compound; space group; system; functional; remark; principal ¹⁷O hyperfine value (smallest in size) [MHz]; principal ¹⁷O hyperfine value (middle in size) [MHz]; principal ¹⁷O hyperfine value (largest in size) [MHz]; core-polarization part of the isotropic ¹⁷O hyperfine coupling [MHz]
HfO₂; Pca2₁; Hf-site Si complexed with O-site F (Si_Hf–F_O), charge 0, spin 1/2, on the O site with 3 Hf at a mean 2.10 Å, about C1 symmetry, nucleus: O with 1 Si at 1.70 Å and 2 Hf at 2.10 to 2.23 Å, 1.7 Å from the atom with the most spin; DFT-HSE06; "this charge is never the stable one; the electron may be partly the host's own"; -34.6; -34.8; -53.4; 4.13
cubic Y2O3; Ia-3; Cu on Y's site, charge +1, spin 1/2, on the Y site with 6 O at a mean 2.28 Å, about C1 symmetry, nucleus: O with 1 Cu at 1.91 Å and 3 Y at 2.35 to 2.74 Å, 3.05 Å from the atom with the most spin; DFT-HSE06; -; 0.03; 0.98; -14.3; 4.51
HfZrO₄; Pc; Hf-site Si complexed with O-site F (Si_Hf–F_O), polar orthorhombic phase, Hf and Zr in alternate (001) planes, charge 0, spin 1/2, on the O site with 2 Hf and 1 Zr at a mean 2.11 Å, about C1 symmetry, nucleus: O with 1 Si at 1.68 Å, 1 Hf at 2.17 Å and 1 Zr at 2.37 Å, 1.68 Å from the atom with the most spin; DFT-HSE06; this charge is never the stable one; -66.8; -67.7; -100; 7.44
theta-Al₂O₃; -; Al-site Mg complexed with Al-site Mg (Mg_Al–Mg_Al), charge 0, spin 1, on the Al site with 6 O at a mean 1.93 Å and the Al site with 6 O at a mean 1.93 Å, about Ci symmetry, nucleus: O with 3 Al at 1.77 to 1.88 Å, 2.61 Å from the atom with the most spin, mean of 2 alike; DFT-HSE06; -; -0.60; -0.68; -15.7; 4.02
α-quartz SiO₂; P3₂21; interstitial Li atom complexed with Si-site B (Liᵢ–B_Si), charge +1, spin 1/2, about C1 symmetry, nucleus: O with 2 Si at 1.60 to 1.62 Å, 2.61 Å from the atom with the most spin; DFT-HSE06; -; -0.18; 0.28; -11.0; 2.69
monoclinic Ga₂O₃; -; missing Ga atom complexed with Ga-site In (v_Ga–In_Ga), charge -1, spin 1, on the Ga site with 4 O at a mean 1.84 Å and the Ga site with 6 O at a mean 2.00 Å, about Cs symmetry, nucleus: O with 2 Ga at 1.97 to 1.98 Å, 7.45 Å from the atom with the most spin; DFT-HSE06; -; 43.0; 44.2; -159; 57.9
MgO; Fm3̄m; Mg-site Os (Os_Mg), charge +2, spin 1, about D4h symmetry, nucleus: O with 1 Os at 2.05 Å and 5 Mg at 2.14 to 2.21 Å, 2.05 Å from the atom with the most spin, mean of 4 alike; DFT-HSE06; -; 2.34; 3.44; -10.5; 2.38
HfSiO4; I41/amd; Sc on Hf's site, charge +1, spin 1, about C1 symmetry, nucleus: O with 1 Si at 1.71 Å, 1 Sc at 2.29 Å and 1 Hf at 2.40 Å, with the most spin; DFT-HSE06; a lower, rearranged state exists; 35.6; 36.8; -143; 50.6
monoclinic ZrO2; P21/c; N on O's site next to Ti on Zr's site, charge 0, spin 1/2, on the O site with 3 Zr at a mean 2.09 Å, about C1 symmetry, nucleus: O with 3 Zr at 2.03 to 2.18 Å, 2.82 Å from the atom with the most spin; DFT-HSE06; this charge is never the stable one; -4.03; -4.31; -18.4; 3.83
hexagonal La2O3; P-3m1; Hf on La's site next to a vacancy of O, charge -3, spin 1, on the O site with 4 La at a mean 2.39 Å, about Cs symmetry, nucleus: O with 4 La at 2.35 to 2.48 Å, 5.91 Å from the atom with the most spin; DFT-HSE06; the ground state is unsure; -3.04; -3.07; -3.97; 0.16
wurtzite ZnO; P63mc; Ag on Zn's site next to Si on Zn's site, charge +2, spin 1/2, about C1 symmetry, nucleus: O with 3 Zn at 1.95 to 2.00 Å and 1 Ag at 2.13 Å, 2.13 Å from the atom with the most spin; DFT-HSE06; -; -10.4; -10.6; -132; 35.0
ZrSiO₄; I4₁/amd; interstitial H atom complexed with Si-site Al (Hᵢ–Al_Si), charge +1, spin 1/2, about C1 symmetry, nucleus: O with 1 Al at 1.81 Å and 2 Zr at 2.23 to 2.34 Å, with the most spin; DFT-HSE06; -; 75.8; 77.8; -299; 106